DFT results

## NaNbSeS [P-6m2], -2.25% uniaxial strain along [0001]
PBE+rVV10L results
mean electron effective mass: 0.56 m_e

## orthorhombic ordered Sn0.25Ge0.5Si0.25O2 [Imm2]
PBEsol results
mean electron effective mass: 0.26 m_e

## orthorhombic Cu3NbSe2S2 [Cmm2], -1% equibiaxial strain in (001)
r²SCAN results
mean electron effective mass: 1.12 m_e

## tetragonal Pb3ZrTi2O9 [P4/mmm]
PBE results
mean electron effective mass: 0.77 m_e

## rhombohedral LuSc3AlN5 [R3m]
PBE results
remark: doubtful: the gap is so narrow that the bands may be inverted
mean electron effective mass: 0.25 m_e

## monoclinic Y2GeSiO7 [C2/m], ordered C2/m structure with 100% unlike-atom pairs
PBE results
mean electron effective mass: 0.49 m_e

## tetragonal YScInN3 [I4mm]
PBE results
remark: doubtful
mean electron effective mass: 0.31 m_e

## InAlPSb [R3m], at 3 GPa
PBEsol results
remark: doubtful: the gap is so narrow that the bands may be inverted
mean electron effective mass: 0.07 m_e

## CdZnSe2 [Cm], -1.6% biaxial strain in the (001) plane
PBEsol results
mean electron effective mass: 0.07 m_e

## monoclinic ScIn3Ga2N6 [Cm]
LDA results
mean electron effective mass: 0.13 m_e

## Zn4InScO7 [P63/mmc]
LDA results
mean electron effective mass: 0.20 m_e

## monoclinic SnPbBr4 [P2/m], +3.6% shear, axes [010] and [001]
SCAN results
mean electron effective mass: 0.41 m_e

## trigonal ZrSi7C8 [P3m1]
PBEsol results
mean electron effective mass: 0.97 m_e

## monoclinic Al3P2As [Cm], lattice fixed to that of Ga3P2As
r²SCAN results
remark: doubtful
mean electron effective mass: 0.32 m_e

## orthorhombic Ba2TiSnO6 [Amm2], uniaxial [001] strain of -1%
r²SCAN results
mean electron effective mass: 0.43 m_e

## In2AlN3 [P3m1], -1% biaxial strain in the (0001) plane
PBEsol+D3 results
mean electron effective mass: 0.08 m_e

## tetragonal ordered CsPbCl1.5Br1.5 [P-4m2], +2% equibiaxial strain in (001)
PBE results
mean electron effective mass: 0.27 m_e

## La2SO6 [C2/c], -0.8% biaxial strain in the (010) plane
PBE results
mean electron effective mass: 2.00 m_e

## orthorhombic ordered Ge0.25Si0.75O2 [Cmmm], +1.5% equibiaxial strain in (001)
GLLB-SC results
mean electron effective mass: 0.46 m_e

## monoclinic CoMg3O4 [Pm]
PBEsol results
mean electron effective mass: 0.40 m_e

## rhombohedral InAlO3 [R32]
PBEsol results
mean electron effective mass: 0.25 m_e

## CuBiF4 [R-3m]
r²SCAN results
mean electron effective mass: 0.90 m_e

## monoclinic Ga2AlBAs4 [Pm], +1.5% strain along the [100] axis, no transverse cell relaxation
MS2 results
mean electron effective mass: 0.20 m_e

## tetragonal ordered Sn0.2Si0.8C [I-4]
PBE+D3(BJ) results
remark: doubtful
mean electron effective mass: 0.30 m_e

## orthorhombic HfSiO4 (hafnium orthosilicate) [Fmmm], uniaxial [010] strain of -1.6%
optB88-vdW results
mean electron effective mass: 0.74 m_e

## monoclinic ordered MoS0.25Se1.75 [Pm], +0.75% equibiaxial strain in (001)
rev-vdW-DF2 results
remark: doubtful
mean electron effective mass: 0.62 m_e

## hexagonal ScInO3 [P63/mmc], lattice fixed to that of ScGaO3
mBJ results
mean electron effective mass: 0.50 m_e

## rhombohedral ordered OsGe0.25Si0.75 [R3], +1.5% equibiaxial strain in (11-20)
LDA results
remark: doubtful
mean electron effective mass: 1.82 m_e

## rhombohedral SrMgOS [R3m], at p = 4 GPa
PBE results
mean electron effective mass: 0.32 m_e

## monoclinic As2Te3 (arsenic(III) telluride) [C2/m], uniaxial [100] strain of +1.6%
r2SCAN+rVV10 results
remark: doubtful
mean electron effective mass: 0.12 m_e
experiment: unstrained As2Te3 (C2/m): electron mass = 0.36 m_e (300 K)

## rhombohedral In5ScN6 [R3], lattice fixed to that of In5AlN6
rSCAN results
mean electron effective mass: 0.15 m_e

## hexagonal ordered In0.5Ga0.5S [P-6m2]
PBE+D3(BJ) results
mean electron effective mass: 0.16 m_e